DFT results

At the r²SCAN level, Zr4O (P63/mmc) (face: (0 0 1)) shows a mean specific surface energy of the Wulff polyhedron of 1.73 J/m^2, a flatness of the equilibrium crystal shape of 1, an equilibrium crystal shape (ECS) elongation of 1.01, a sphericity of the equilibrium crystal shape of 0.96, an energy of formation of a 5 nm nanocrystal of -0.882 eV per atom and a contribution of {0001} to the surface area of the equilibrium crystal shape (ECS) of 10 %.
At the r²SCAN level, Nb4WSiB2 (I4/mcm) shows a crystallographic density Dx of 9.07 g/cm3, an E_hull (compound itself excluded from the hull) of -36 meV per atom, a crystal binding energy relative to isolated atoms of 7.07 eV per atom and a density of states at the Fermi level of 0.22 per eV per atom.
At the r²SCAN level, B9C2N9 (Pm) shows a crystallographic density Dx of 2.21 g/cm3, an E_hull (compound itself excluded from the hull) of 36 meV per atom and a crystal binding energy relative to isolated atoms of 6.89 eV per atom.
At the r²SCAN level, an ordered Mg0.5Cd0.5Se0.375S0.625(118) slab (P-4m2) shows a surface energy γ of 0.5 J/m^2.
According to DD-RSH-CAM with spin-orbit coupling, CuAlSi2As4 (I-4) has a theoretical DD-RSH-CAM minimum direct gap minus fundamental gap of 0.00 eV.
According to r²SCAN, BaYZr3Os2SnS (P4/nmm) has a G of 48 GPa and a Young's modulus of 121 GPa.
At the r²SCAN level, WAlCN (P63mc) shows a crystallographic density Dx of 10.48 g/cm3, an E_hull (compound itself excluded from the hull) of 355 meV per atom and a crystal binding energy relative to isolated atoms of 6.54 eV per atom.
According to AMSET in r2SCAN with spin-orbit coupling, ZnSc2Se4 (Fd-3m) (temperature: 300, carriers: electrons, doping: 19) has an n-type carrier mobility at room temperature computed with AMSET of 151 cm²/Vs, a thermoelectric power from AMSET for 10¹⁹ electrons/cm³ at room temperature of -133 uV/K and a peak n-type thermoelectric power factor S²σ at room temperature from AMSET of 6.0 μW/(cm K²).